DFT results

When one adsorbed H atom on an Cu(111) substrate is calculated with transition-state theory on RPBE with r2SCAN+rVV10's prefactor (remark: the same calculation in r2SCAN+rVV10 missed its lab check on barriers; only a scale, as the barrier is under 3 kT), the rate constant k_hop(250 °C) per path, easiest direction is 9.9e+11 s⁻¹ and the rate constant k_hop(400 °C) per path, easiest direction is 1.8e+12 s⁻¹. When a single ruthenium adatom on ruthenium (0001) with molybdenum on a quarter of the top-layer lattice sites is calculated with transition-state theory on RPBE with r2SCAN+rVV10's prefactor (remark: not checked against measurements; the added element's arrangement is assumed), the rate constant k_hop(25 °C) per path, easiest direction is 200 s⁻¹, the rate constant k_hop(100 °C) per path, easiest direction is 24000 s⁻¹, the rate constant k_hop(250 °C) per path, easiest direction is 5.5e+06 s⁻¹ and the rate constant k_hop(400 °C) per path, easiest direction is 1.1e+08 s⁻¹.